sodium lithium beryllium fluoride NaLi3Be2F8 (space group Ima2) by r2SCAN, of the electrons alone, at long wavelengths → n_max − n_min 0.002, index of refraction 1.374
thorium nickel antimonide Th3Ni3Sb4 (space group I-43d) by r2SCAN, of the electrons alone, at long wavelengths → n_max − n_min 0.000, index of refraction 4.845
KNa2Pb3Mg3In3Se12 (space group I222) by r2SCAN, of the electrons alone, at long wavelengths → n_max − n_min 0.084, index of refraction 2.963
Cs2RbHf3Ge3SbO16 (space group Cmc21) by r2SCANh, of the electrons alone, at long wavelengths → n_max − n_min 0.013, index of refraction 1.574
CuAlGe2P4 (space group I-42m) by HSE06+D3, of the electrons alone, at long wavelengths → n_max − n_min 0.100, index of refraction 3.232
calcium tantalum oxide Ca4Ta2O9 (space group P-3c1) by r2SCAN, of the electrons alone, at long wavelengths → n_max − n_min 0.031, index of refraction 1.907
gadolinium copper titanium oxide Gd2CuTiO6 (space group P21/m) by HSE06, on the structure from r2SCAN+U, of the electrons alone, at long wavelengths → n_max − n_min 0.059, index of refraction 2.227
LiVO3 (lithium metavanadate) (space group C2/c) by r2SCAN, of the electrons alone, at long wavelengths → n_max − n_min 0.187, index of refraction 1.844
ilmenite-type LN (space group R-3) by HSE06, of the electrons alone, at long wavelengths → n_max − n_min 0.349, index of refraction 1.975 [expt.: LiNbO3 (R3c): size of the birefringence 0.09 (single crystal, at 589 nm), refractive index 2.2 (at 1060 nm, 298 K)]
ordered Hf0.5Ti0.5O2 (space group C2/c) by r2SCAN, of the electrons alone, at long wavelengths → n_max − n_min 0.199, index of refraction 2.332 [expt.: Hf0.5Ti0.5O2 (orthorhombic, Pbcn): refractive index 2.08 (film, at 550 nm, as deposited, XPS Hf:Ti 0.48:0.52)]
scandium titanium oxide Sc2TiO5 (space group Cmc21) by r2SCAN, of the electrons alone, at long wavelengths → n_max − n_min 0.037, index of refraction 2.096
thallium iron fluoride TlFeF4 (space group P21/m) by HSE06, on the structure from r2SCAN+U, of the electrons alone, at long wavelengths → n_max − n_min 0.014, index of refraction 1.692